Calculated properties

- Pd6Ga2Al in P42/mnm: r2SCAN average Pd Bader charge -0.56 e, average Ga Bader charge 0.65 e, average Al Bader charge 2.06 e
- NaCl-type ErP: r2SCAN average Er Bader charge 1.79 e, average P Bader charge -1.79 e
- NaBa4CuO4(CO3)2 in I-42m: r2SCAN average Na Bader charge 0.87 e, average Ba Bader charge 1.60 e, average Cu Bader charge 1.16 e, average C Bader charge 2.34 e, average O Bader charge -1.31 e
- Ca3LaPt8 in R3m: r2SCAN average Ca Bader charge 1.41 e, average La Bader charge 1.58 e, average Pt Bader charge -0.73 e
- MgMoRh6 in P4/mmm: r2SCAN average Mg Bader charge 1.61 e, average Mo Bader charge 1.07 e, average Rh Bader charge -0.45 e
- hexagonal YPdAs in P6_3/mmc, #194: r2SCAN average Y Bader charge 1.82 e, average Pd Bader charge -0.80 e, average As Bader charge -1.02 e
- Ca2Pt2In in Immm: r2SCAN average Ca Bader charge 1.39 e, average Pt Bader charge -1.44 e, average In Bader charge 0.11 e
- Cs3Sr2PbBr9 in P-3m1: r2SCAN+rVV10 average Cs Bader charge 0.89 e, average Sr Bader charge 1.56 e, average Pb Bader charge 1.22 e, average Br Bader charge -0.78 e